Task: estimate the transition-state theory with Eckart tunneling on PBE0-D3(BJ)//ωB97X-D3(BJ) result for the gas-phase formation of Ru(NH$_{2}$)$_{2}$F$_{3}$ and HF from Ru(NH$_{2}$)F$_{4}$ and NH$_{3}$ by protonolysis (remark: the same calculation in ωB97M-V missed its lab check on rates; overstated, as the saddle lies below the reactants).
Answer: log10 of the rate constant in cm³ molecule⁻¹ s⁻¹ (100 °C, high-pressure limit) -9.4, log10 of the rate constant in cm³ molecule⁻¹ s⁻¹ (200 °C, high-pressure limit) -10.0, log10 of the rate constant in cm³ molecule⁻¹ s⁻¹ (300 °C, high-pressure limit) -10.6 and log10 of the rate constant in cm³ molecule⁻¹ s⁻¹ (400 °C, high-pressure limit) -11.0

Task: estimate the transition-state theory with Eckart tunneling on PBE0-D3(BJ)//ωB97X-D3(BJ) result for the gas-phase ligand exchange Ni(CH2CHCH2)Cp + Al(C2H5)3 → Ni(C2H5)Cp + Al(CH2CHCH2)(C2H5)2 (remark: not checked against measurements; spin-contaminated; another path may be far faster).
Answer: log10 of the rate constant in cm³ molecule⁻¹ s⁻¹ (100 °C, high-pressure limit) -27.0, log10 of the rate constant in cm³ molecule⁻¹ s⁻¹ (200 °C, high-pressure limit) -24.7, log10 of the rate constant in cm³ molecule⁻¹ s⁻¹ (300 °C, high-pressure limit) -23.1 and log10 of the rate constant in cm³ molecule⁻¹ s⁻¹ (400 °C, high-pressure limit) -21.9